DFT results

Within DD-PBE0 on HSE06 geometries, Rh replacing Ge in argutite (GeO2) (charge 0, spin 1/2, about D2h symmetry, nucleus: O with 2 Ge at 1.88 Å and 1 Rh at 1.93 Å, 1.93 Å from the atom with the most spin, mean of 2 alike) is found to have a ¹⁷O A_iso of -7.17 MHz, a uniaxial hyperfine constant b of the oxygen-17 nucleus (A∥ = a + 2b) of -15.5 MHz, an oxygen-17 quadrupole coupling constant (QCC) of 6.80 MHz and an atomic spin population (Voronoi partitioning) of 0.086 electrons.